| compound | case | method | remark | shortest Hf–O bond length [angstrom] | largest bond length d(Hf–O) [angstrom] | bond length between surface Hf and adsorbate Br [angstrom] |
|---|---|---|---|---|---|---|
| hydroxylated monoclinic HfO2(-111), with 2.3 terminal OH and 2.3 bridging OH per nm² | surface Hf atom (bonded to 6 O, and to Br of the adsorbate; 1.5 Å below the adsorbate-free surface's top heavy atom; one of 2 alike) beside intact adsorbed SiBr4, coverage 0.76 per nm² | r2SCAN+rVV10 | partly dissociated, with a bond stretched by over 18%; at best metastable, as a reacted form is lower | 2.04 | 2.20 | 2.93 |